{"formula": "monoclinic HfO2", "case": "O_i–H_i, charge 0, spin 1/2, about C1 symmetry, nucleus: Hf with 7 O at 2.03 to 2.26 Å, 2.19 Å from the atom with the most spin", "xc": "DD-PBE0 on HSE06 geometries", "remark": "this charge is never the stable one; the isotropic part lacks core polarization", "Hf-177 isotropic HFCC [MHz]": -13.1, "¹⁷⁷Hf anisotropic hyperfine parameter b (A∥ = a + 2b) [MHz]": -0.65}